DFT results

compound, space group, case, theory, remark, result
trigonal TaWMoP₃, P3m1, "point defect V_Ta⁰, 24-atom simulation cell", optB88-vdW, -, electronic density of states near the Fermi level (within about 0.4 eV) 0.355 states/eV per atom
Al3PAs2, I-4m2, "(100) surface, 8.0 Å film", r2SCAN meta-GGA, -, mean nearest-neighbour (NN) spacing 2.383 angstrom; vertical distance between the film's topmost and bottommost nuclei 6.449 angstrom; closest atom–atom distance 2.331 angstrom
α-silver gallium oxide (112̄0), R3̄m, 4.5 Å thin film, HSE06@PBE, -, EA 4.21 eV
triclinic SnSiGeO₆, P1, -, BLYP+D3, doubtful, hole effective mass mh* harmonically averaged over directions 4.081 m0
monoclinic copper germanium sulfide (010), -, 11.2 Å thin film, r2SCAN meta-GGA, -, EA 4.43 eV
rhombohedral ScIn₂GaO₆, R3, "point defect V_In⁰ (site 1 of 2), 40-atom simulation cell", DFT (PBE), -, total spin magnetic moment of the cell 3 μ_B; maximum spin magnetic moment on a single atom 0.533 μ_B
FeCo2Pd2, C2/m, -, DFT (PBEsol), -, closest atom–atom distance 2.404 angstrom
Cd3SeTe2, Imm2, "(010) surface, 13.8 Å film", HSE06@PBE, -, EA 4.08 eV
Pt2Se3Te, P3m1, "sheet, 2 layers", DFT-LDA, doubtful, electronic density of states near the Fermi level (within about 0.2 eV) 0.242 states/eV per atom
orthorhombic Cu₂CoO₃, Pmmn, -, LDA+U, not the ground state; doubtful, electronic density of states near the Fermi level (within about 0.4 eV) 0.140 states/eV per atom; electron spin polarization in an energy window around EF -7.48 %; maximum spin magnetic moment on a single atom 2.509 μ_B
tetragonal Co₂Pd (110), I4/mmm, 3.7 Å thin film, DFT (PBE), -, electronic density of states near the Fermi level (within about 0.2 eV) 1.278 states/eV per atom; electron spin polarization in an energy window around EF -70.04 %; maximum spin magnetic moment on a single atom 2.008 μ_B
orthorhombic Ti₂SiGe, Pmmm, "-1.2% biaxial strain in the (100) plane, indexed on the ordered cell", DFT (PBE), -, electronic density of states near the Fermi level (within about 0.4 eV) 0.649 states/eV per atom